We ran PBE+D3(BJ) on monoclinic ordered InSbSe$_{0.5}$Te$_{2.5}$ in No. 8 and found that its heat of formation is -0.21 eV atom⁻¹. When a (001) slab of rock-salt niobium monocarbide in No. 225 (4.5 Å thin film) is calculated with DFT-PBEsol, the workfunction is 3.23 eV. Experiment gives NbC (Fm-3m) a work function of 4.02 eV (298 K). We ran rev-vdW-DF2 on monoclinic ordered Cd$_{0.25}$Mg$_{0.25}$Zn$_{0.5}$Te in No. 6 and found that its direction-averaged hole mass m$_h$ (harmonic mean) is 0.265 m0. We ran DFT-r2SCAN on gamma-cuprous bromide and found that its calculated E$_g$ (direct) is 0.895 eV. As measured, it has a band gap of 2.94 eV (cubic, 300 K, direct). When a (010) slab of orthorhombic HfTiCrN$_3$ in No. 44 (8.6 Å thin film) is calculated with r2SCAN+rVV10, the density of states within about 0.2 eV of the Fermi energy is 0.224 states/eV per atom, the spin polarization around the Fermi energy is -48.23 % and the maximum site-projected spin moment is 3.390 μ_B. We ran DFT-r2SCAN on a neutral potassium vacancy (V$_{\mathrm{K}}$) in perovskite potassium nickel trifluoride (periodic cell with 40 atoms) (remark: doubtful) and found that its net spin magnetization integrated over the cell is 0.000 μ_B and its maximum site-projected spin moment is 1.753 μ_B. When a (110) slab of tetragonal Ru$_2$NbTi in No. 123 (8.6 Å thin film) is calculated with DFT-PBEsol, the density of states within about 0.2 eV of the Fermi energy is 0.719 states/eV per atom. When monoclinic ordered Ta$_{0.5}$Nb$_{0.5}$N in No. 6 is calculated with MACE-MPA-0 (machine-learned potential), the heat of formation is -1.00 eV atom⁻¹. We ran DFT-r2SCAN on a (100) slab of tetragonal ordered TlAl$_{0.5}$In$_{0.5}$Se$_2$ in No. 121 (12.0 Å thin film) and found that its average nearest-neighbor distance is 2.664 Å, its film thickness t from the outermost nuclear positions is 10.74 Å and its minimum interatomic distance is 2.400 Å. We ran DFT (LDA) on a (11-20)-oriented film of SnHf (t ≈ 8 Å, outermost Hf atoms replaced with Rh) and found that its workfunction is 4.52 eV. We ran DFT-PBE on a (010) film of Cd2SnO4 (about 10 Å thick, with Zn for the outermost Cd) and found that its EA is 5.86 eV. When a neutral thallium vacancy (V$_{\mathrm{Tl}}$) in cubic TlLi$_3$Te$_3$ in No. 221 (periodic cell with 28 atoms) is calculated with MS2, the density of states within about 0.4 eV of the Fermi energy is 0.402 states/eV per atom.